We ran HSE06 hybrid DFT on the (101) surface of IrNi4 (space group I4/m) (9.0 Å film) (remark: doubtful) and found that its work function φ is 4.4 eV.